Computed values

Within DFT (r2SCAN), ZrNi4Zn (F-43m, no. 216) is found to have a real relative permittivity (n² − k²) at 633 nm of -8.2 and an ε2 at 633 nm of 19.

Within DFT (r2SCAN), Ag2Ru2O7 (Fd-3m, no. 227) is found to have a real relative permittivity (n² − k²) at 633 nm of -1.0 and an ε2 at 633 nm of 13.

Mo6AlSi (Pm-3, no. 200) was studied in DFT (r2SCAN), where its real relative permittivity (n² − k²) at 633 nm equals 4.9 and its ε2 at 633 nm equals 33.

Within DFT (r2SCAN), BaAuGa2 (Cmcm, no. 63) is found to have a real relative permittivity (n² − k²) at 633 nm of -1.7 and an ε2 at 633 nm of 14.

Within DFT (r2SCAN), ZrPtZn3 (P2_1/m, no. 11) is found to have a real relative permittivity (n² − k²) at 633 nm of -0.46 and an ε2 at 633 nm of 20.

Within DFT (r2SCAN), Rh2MnSi (P4/mmm) is found to have a real relative permittivity (n² − k²) at 633 nm of 3.6 and an ε2 at 633 nm of 15.

SrPdPtAl5 (Imm2, no. 44) was studied in DFT (r2SCAN), where its real relative permittivity (n² − k²) at 633 nm equals -3.4 and its ε2 at 633 nm equals 16.

Within r2SCAN+rVV10, Ni5SbSe2 (I4/mmm, no. 139) is found to have a real relative permittivity (n² − k²) at 633 nm of -6.6 and an ε2 at 633 nm of 19.

Within DFT (r2SCAN), HfTaIr (Pmmn, no. 59) is found to have a real relative permittivity (n² − k²) at 633 nm of -1.6 and an ε2 at 633 nm of 21.

Within DFT (r2SCAN), Sc2TaCo3 (Cmmm, no. 65) is found to have a real relative permittivity (n² − k²) at 633 nm of 12 and an ε2 at 633 nm of 16.

AgAuTeS3 (P2_1/m, no. 11) was studied in DFT (r2SCAN), where its real relative permittivity (n² − k²) at 633 nm equals 12 and its ε2 at 633 nm equals 7.8.

Y2Ag3 (Fdd2, no. 43) was studied in DFT (r2SCAN), where its real relative permittivity (n² − k²) at 633 nm equals -12 and its ε2 at 633 nm equals 12.

Ti3Ni3GeSi2 (P-62m, no. 189) was studied in DFT (r2SCAN), where its real relative permittivity (n² − k²) at 633 nm equals 5.3 and its ε2 at 633 nm equals 20.

Ni4Al3Ge (R3, no. 146) was studied in DFT (r2SCAN), where its real relative permittivity (n² − k²) at 633 nm equals 7.4 and its ε2 at 633 nm equals 25.

ScNi4Si (Cmmm) was studied in DFT (r2SCAN), where its real relative permittivity (n² − k²) at 633 nm equals -6.3 and its ε2 at 633 nm equals 16.

Within DFT (r2SCAN), Au2PdGa (P4/mmm) is found to have a real relative permittivity (n² − k²) at 633 nm of -4.2 and an ε2 at 633 nm of 20.

Within DFT (r2SCAN), Sc2Mg2Ag2AuIn (P-4m2, no. 115) is found to have a real relative permittivity (n² − k²) at 633 nm of -4.7 and an ε2 at 633 nm of 10.

RuZn13 (C2/m, no. 12) was studied in DFT (r2SCAN), where its real relative permittivity (n² − k²) at 633 nm equals 0.40 and its ε2 at 633 nm equals 31.

Within DFT (r2SCAN), La5Cu4As4O4Cl2 (I4/mmm, no. 139) is found to have a real relative permittivity (n² − k²) at 633 nm of 16 and an ε2 at 633 nm of 16.

Within DFT (r2SCAN), La3Cu2Ga4 (C2/m, no. 12) is found to have a real relative permittivity (n² − k²) at 633 nm of 0.61 and an ε2 at 633 nm of 16.

Within DFT (r2SCAN), Ca4CuAuN2 (Amm2, no. 38) is found to have a real relative permittivity (n² − k²) at 633 nm of 0.67 and an ε2 at 633 nm of 13.

Within DFT (r2SCAN), Mg3Pd3In2 (Immm) is found to have a real relative permittivity (n² − k²) at 633 nm of -17 and an ε2 at 633 nm of 18.

Within r2SCAN+rVV10, CrSe2 (P-3m1, no. 164) is found to have a real relative permittivity (n² − k²) at 633 nm of 4.9 and an ε2 at 633 nm of 6.5.

Within DFT (r2SCAN), Nb3V8Mo (P3m1, no. 156) is found to have a real relative permittivity (n² − k²) at 633 nm of 2.3 and an ε2 at 633 nm of 40.